Simulation summary

filled skutterudite SrRu4Sb12 (r²SCAN geometry) was studied in r²SCAN+SOC + Boltzmann transport with a constant mean free path (remark: the same calculation in r2SCAN missed its lab check; may not be converged), where its low-field ordinary Hall constant at 295 K (positive if hole-like) equals -0.660 ×10⁻¹⁰ m³/C.
Within RPBE ΔSCF on r²SCAN+rVV10 geometries, a Cl atom (bonded to Ir of the surface) of reacted WCl6 (split into Cl5W (on Ir and O) and Cl (on Ir)) on Ir(111) surface with a 1/4 ML (2×2) oxygen overlayer in fcc hollow sites (areal coverage of 0.98 per square nanometer) (remark: not checked against measurements; other products may be lower) is found to have a Cl 2p3/2 CLS vs. W-bonded Cl in gas-phase WCl6 (WF of the adsorbate-free surface added) of -3.13 eV.
Ta(NtBu)(NEt2)3 adsorbed on Si0.5Ge0.5(100)-(2×1), with one H on each dimer atom (molecularly adsorbed at 0.41 per nm²) was studied in r²SCAN+rVV10 (remark: one random arrangement of the alloy), where its shortest nonbonded H···Ge distance between adsorbate H and surface Ge equals 3.03 Å and its largest Δd(Ta-N) on adsorption equals -0.033 Å.
Hf(CH3)2* → Hf(CH2)(CH3)* + H* on Hf/N-terminated HfN(100) was studied in harmonic transition-state theory on rev-vdW-DF2 (remark: this method missed its lab check on barriers; the program warned about an electronic state; the barrier may be too low, as DFT didn't follow the whole path), where its log10(kf/s⁻¹) at 200 °C equals 6.4, its log10(kf/s⁻¹) at 300 °C equals 7.6, its log10(kf/s⁻¹) at 400 °C equals 8.4 and its log10 of the reverse reaction rate per site in s⁻¹ at unit coverages and 300 °C equals 7.2.
polar orthorhombic (Pca21) HfO2 with Ba on 3.12% of the cation sites and compensating vacancies on 1.56% of the O sites ((111) film at -1% biaxial strain, one quasi-random Hf31BaO63 cell, uniform polarization reversal with oxygen crossing the cation planes, through Pbcm) was studied in DFT (r2SCAN) (remark: the same calculation in r2SCAN+rVV10 missed its lab check; real films switch at far lower fields), where its intrinsic coercive field for forward switching, from the steepest slope of the energy path equals 19.2 MV/cm and its Ec,int from the path's maximum slope, backward direction equals 21.2 MV/cm.
interstitial O at the (011) twin boundary in C54 TiSi2 (one solute atom per 1.13 nm², with a the shortest axis and c the longest) was studied in DFT (r2SCAN) (remark: not checked against measurements), where its change in Griffith work of interfacial separation per solute atom (Rice-Wang, negative if embrittling), solute at the energetically preferred site on either fracture surface equals -2.91 eV, its change in work of separation per unit area (solute at its most stable site on either fracture surface) equals -0.41 J/m² and its E(solute at its most stable site on either fracture surface) − E(solute on an interstitial site in bulk TiSi2) equals -3.69 eV.
Within DFT (r2SCAN), interstitial H in amorphous In-Sn oxide (In:Sn = 9:1) (charge +1, as a hydroxyl whose O is bonded to Sn at 2.09 Å, In at 2.47 Å, with the next O 2.53 Å from H) (remark: a learned potential made the glass; this method's wavenumbers just missed their lab check) is found to have a harmonic vibrational frequency of the O-H stretch of 3658 1/cm, an O-H bond length of 0.972 Å and a net charge on H by Bader partitioning of 0.59 e.
rocksalt-structured AlN with substitutional B at a cation fraction of 4.17% (cell and ions relaxed to zero stress, single Al46B2N48 SQS cell) was studied in r²SCAN+rVV10, where its average QTAIM atomic charge of Al equals 2.54 e, its average QTAIM atomic charge of B equals 2.25 e and its average QTAIM atomic charge of N equals -2.53 e.
Within RPBE ΔSCF on r²SCAN+rVV10 geometries, a Mg atom (in C5H5Mg; bonded to 5 C, and to 2 Ni of the surface) of reacted MgCp2 (split into C5H5Mg (on Ni) and C5H5 (on Ni and Si)) on pristine (010) facet of Pnma NiSi (smallest lattice constant b) (areal coverage of 0.89 per square nanometer) (remark: its lab check passed, but had no case like this; the thin slab distorts; the surface is metastable, as it has a lower form; its calibration, in a metal, may not carry over; other products may be lower) is found to have a BE(Mg 2p3/2) relative to the Fermi edge with single-line experimental calibration of 50.09 eV.
Within DFT (r2SCAN), Ni solute at the Σ5 (310)[001] STGB in bcc Mo (1.27 at/nm² of solute) (remark: this method missed its lab check) is found to have a segregation energy at the most favorable segregation site, referenced to the lowest-energy bulk Mo site (negative means segregation is favorable) of -0.75 eV.
TaCl5 on an a-HfO2 surface with an OH density of 6.7 nm⁻² (molecularly adsorbed at 0.84 per nm²) was studied in RPBE-D3//r²SCAN+rVV10 (remark: not checked against measurements; one small patch, and a learned potential made the glass; a bond of the surface opens), where its Ead (negative values indicate attraction to the surface) equals -2.05 eV.
Within hybrid DFT (HSE06), a vacancy of O next to interstitial H in cubic Sc2O3 (space group Ia-3) (in its lowest form at each charge) (remark: not checked against measurements) is found to have a V_rel (q = -1, EF = VBM) of 2.8 Å³, a relaxation volume ΔV_rel of the -1 charge state, Fermi energy at the conduction band edge of 1.5 Å³, a (dE_f/dε_∥)_min over orientations, (001) biaxial strain, tension positive, q = -1, EF = E_VBM of -61 meV/%, a biaxial strain coefficient of the defect formation energy ((001) plane, tensile positive), highest value over all orientations, charge state -1, Fermi energy at the valence-band edge of -12 meV/%, a strain sensitivity of the defect formation energy under [110] uniaxial tensile stress, signed minimum over orientations (q = -1, Fermi level at VBM) of -37 meV/% and an upper limit over orientations of the formation energy vs. tensile strain slope, uniaxial stress along [110], charge -1, Fermi energy at the valence band edge of -3 meV/%.
AlN (wurtzite), Zn content 4.17% and Ge content 4.17% of cation sites (cell and ions relaxed to zero stress, single Al44Zn2Ge2N48 SQS cell) was studied in r²SCAN+rVV10, where its effective coordination of N atoms equals 4.0 and its average bond distance of N to its bonded neighbors equals 1.891 Å.
Within r²SCAN-D4//ωB97X-D3(BJ), the gas-phase dissociative ionization e⁻ + nPrSH → nPr + SH⁺ + 2 e⁻ (parent molecule: 1-propanethiol) (remark: not checked against measurements) is found to have a thermochemical onset at 0 K of 13.27 eV.
The vacancy-H pair (V_In–H_i) in bixbyite diindium trioxide (space group Ia-3) (lowest-energy structure taken separately for each charge) was studied in DFT (r2SCAN) (remark: not checked against measurements), where its V_rel (q = -2, EF = VBM) equals 2.2 Å³, its relaxation volume ΔV_rel of the -2 charge state, Fermi energy at the conduction band edge equals -8.6 Å³, its (dE_f/dε_∥)_min over orientations, (001) biaxial strain, tension positive, q = -2, EF = E_VBM equals -61 meV/%, its biaxial strain coefficient of the defect formation energy ((001) plane, tensile positive), highest value over all orientations, charge state -2, Fermi energy at the valence-band edge equals 14 meV/%, its strain sensitivity of the defect formation energy under [110] uniaxial tensile stress, signed minimum over orientations (q = -2, Fermi level at VBM) equals -29 meV/% and its upper limit over orientations of the formation energy vs. tensile strain slope, uniaxial stress along [110], charge -2, Fermi energy at the valence band edge equals 36 meV/%.
the aqueous reaction Si(OH)2(OSiH3)(C(CH3)3) + H2O → Si(OH)3(C(CH3)3) + SiH3(OH) (undissociated solutes at 1 mol L⁻¹ in pure water, no explicit solvent molecules) was studied in LC-ωPBE-D3(BJ)/SMD//B3LYP-D4 (remark: checked against only a few measurements), where its Gibbs free energy of reaction at 25 °C equals 8.9 kJ/mol.
SiCl3CH3 adsorbed on Si-terminated CoSi2(111) was studied in detailed balance with unit sticking on optB88-vdW//rev-vdW-DF2 (remark: the same calculation in rev-vdW-DF2 missed its lab check on binding energies), where its log10 of the desorption rate constant in s⁻¹ at 200 °C equals 11.1, its log10 of the desorption rate constant in s⁻¹ at 300 °C equals 11.9 and its log10 of the desorption rate constant in s⁻¹ at 400 °C equals 12.4.
A free-standing 1.29 nm thick (100) film of NiAl (space group Pm-3m) (9 atomic layers, both faces Al-terminated, with 6.1 O atoms/nm² adsorbed in an ordered layer on the top face) was studied in DFT (r2SCAN), where its adsorption height of O relative to the highest film atom equals 1.16 Å and its closest contact distance from adsorbed oxygen to any aluminum atom equals 1.76 Å.
A Hf atom (in C10H11HfO; bonded to O and 10 C, and to O of the surface) of the adsorbed product of the step O-Hf(C5H5)2Cl* + H2O → O-Hf(C5H5)2(OH)* + HCl (earlier: HfCp2Cl2 binds at O-H and loses Cl as HCl) on OH-terminated α-cristobalite SiO2(101) bearing 4.9 single Si–OH groups per square nanometer (areal coverage of 0.61 per square nanometer) was studied in PBEsol ΔSCF on r²SCAN+rVV10 geometries (remark: its lab check passed, but had no case like this; its calibration, in a metal, may not carry over; the product may have lower forms; less sure for a transition metal in a compound), where its Hf 4f7/2 BE (vs. E_vac of the adsorbate-free surface, one-point calibration to experiment) equals 21.68 eV.
The reaction N-H* + Hf(NMe2)4 → N-Hf(NMe2)3* + HNMe2 (Hf(NMe2)4 = tetrakis(dimethylamido)hafnium) at a full inhibitor layer of butyltrihydroxysilane (bound by Si(nBu)(OH)3 + NH2* → SiC4H11O3* + NH3; 3.4 per nm²) on a-Si3N4 with 4.3 NH2/nm² and 4.3 NH/nm² (10 Pa gas pressure, 1.16 nm² cell) was studied in transition-state theory on HSE06-D3(BJ)//r²SCAN+rVV10 (remark: not checked against measurements; from a constrained structure, not a true saddle; its edge-sharing tetrahedra may be unusually reactive; one patch of a glass that a learned potential made; the slab has a lower form; with estimated vibrations), where its log10 of the rate constant from the adsorbed state in s⁻¹ at 250 °C equals -59.7.
A surface Ru atom (bonded to O and 9 Ru, and to C of the adsorbate; 1.1 Å below the adsorbate-free surface's top heavy atom) beside reacted CF2 (split into CF (on Ru) and F (on Ru)) on Ru(0001), with a quarter layer of O in hcp hollows (2×2) (coverage 0.99 per nm²) was studied in PBEsol ΔSCF on r²SCAN+rVV10 geometries (remark: its lab check passed, but had no case like this; other products may be lower), where its BE(Ru 3d5/2) relative to the Fermi edge with single-line experimental calibration equals 280.10 eV and its binding energy offset of the ruthenium 3d5/2 photoemission peak from the substrate's own peak equals 0.11 eV.
Within scalar-relativistic ωB97M-V, an isolated Mg⁰–Sr⁰ atom pair (head-on approach along the lowest potential curve found, at the stated c.m. energy) (remark: not checked against measurements) is found to have a classical turning point at 1 eV of 2.854 Å, a classical turning point at 3 eV of 2.389 Å, a classical turning point at 10 eV of 1.746 Å, a classical turning point at 30 eV of 1.359 Å, a classical turning point at 100 eV of 0.996 Å and a classical turning point at 300 eV of 0.718 Å.
one N atom replacing one O atom in amorphous In-Ga oxide (In:Ga atomic ratio 2:1) (relative to half a molecule each of N2 and O2, electron chemical potential at the CBM, O site with original nearest neighbours Ga at 1.85, 1.87 Å and In at 2.30 Å) was studied in HSE06 (relaxed in HSE06) (remark: a learned potential made the glass; not checked against measurements, and a related check on crystals missed; one site in one model; may include the glass's own relaxation; the glass itself moved as HSE06 relaxed it), where its defect formation energy E^f[X^q] for q = +1 equals 5.23 eV, its defect formation energy E^f[X^q] for q = 0 equals 4.57 eV and its defect formation energy E^f[X^q] for q = -1 equals 4.25 eV.
an O vacancy in amorphous In-Ga-Zn oxide (In:Ga:Zn = 3:1:2) was studied in HISS + transition-state theory with r²SCAN prefactors (remark: a learned potential made the glass; not checked against measurements), where its std. dev. over samples of the defect's diffusion activation energy, q = +2, 100–400 °C equals 0.30 eV.
an In vacancy with added H near the interface of amorphous HfO2 on amorphous In3GaZn2O8 (3.2 Å into the amorphous In3GaZn2O8 from interface 1) was studied in HISS (remark: one site in one model; a metastable level in HSE06; the glass itself may hold the carrier; the same calculation in HSE06 missed its lab check), where its (0/-1) charge transition level above the VBM of amorphous In3GaZn2O8 equals 2.29 eV.
Si (Fd-3m) substitutionally doped with 1.5×10²¹ cm⁻³ Ga (3.12 at.%) (without spin-orbit coupling, periodic arrangement of neutral dopant atoms, undoped bulk r2SCAN cell dimensions) was studied in DFT (r2SCAN) (remark: not checked against measurements), where its valence-band shift ΔEv relative to the undoped crystal, aligned at the host cores equals 0.214 eV, its fraction of spectral weight preserved at the valence band edge equals 93 %, its Ga character of the VBM equals 8.3 %, its host-core-aligned shift of the conduction band minimum (CBM) with doping equals 0.115 eV, its spectral weight retained by the conduction band edge equals 98 % and its CBM weight on Ga equals 3.0 %.
Within transition-state theory on optB88-vdW//r²SCAN+rVV10, HfCl4 adsorbed on a full inhibitor layer of pyridine (bound by pyridine → C5H4N* + ½ H2; 4.5 per nm²), less one molecule per cell, on bare TiN(100) slab (10 Pa gas pressure, 1.78 nm² cell) (remark: not checked against measurements; with estimated vibrations) is found to have a log10 of the fractional coverage of physisorbed or chemisorbed intact molecules in equilibrium with the gas at 250 °C, not counting reactions of -5.0.
Within r²SCAN ΔSCF, amorphous In-Ga-Zn oxide (In:Ga:Zn = 2:1:2) (defect-free, quenched sample 3) (remark: such values missed their lab check; a learned potential made the glass) is found to have a Δ[EB(O 1s) − EB(In 3d)] (mean binding energies, relative to crystalline In2O3) of 0.08 eV, an offset of the mean oxygen 1s minus gallium 2p binding-energy difference from the crystalline beta-Ga2O3 value of -0.27 eV and a Δ[EB(O 1s) − EB(Zn 2p)] (mean binding energies, relative to crystalline ZnO) of -0.33 eV.
Within rev-vdW-DF2, the band of the antisymmetric B-H stretch of BH2 bonded to two Ge (one mode per cell) at the reacting site after the step BH3(g) + H* → BH2* + H2(g) (at a surface Ge atom next to Ge) on H-terminated Si(001)-(2×1) (2.4 nm² per periodic cell) (remark: not checked against measurements; the product may have lower forms) is found to have an integrated IR absorption intensity per cell, polarised along the surface normal of 0.0 km/mol.
An In atom (bonded to 5 O at 2.14 to 2.21 Å) in a-InGaZnO (In:Ga:Zn = 10:1:1) (pristine, quenched model 4) was studied in HSE06 on r²SCAN geometries (remark: such values missed their lab check, which had only other elements; a learned potential made the glass), where its quadrupole coupling constant C_Q of ¹¹⁵In equals 191 MHz.
Interstitial Na in Al7BN8 (space group Cm) (an ordered alloy) was studied in r²SCAN with HSE06 band edges (remark: a lower state may be missing; the carriers may be the host's own; such peaks were too low in GaN), where its luminescence band maximum for radiative capture of a hole by the defect with charge 0 equals 2.39 eV.
the gas-phase electron-impact dissociative ionization e + LaCl2(SH) → LaCl(SH)⁺ + Cl + 2e was studied in ωB97M-V//ωB97X-D3(BJ) (remark: not checked against measurements), where its thermochemical onset at 0 K equals 11.12 eV.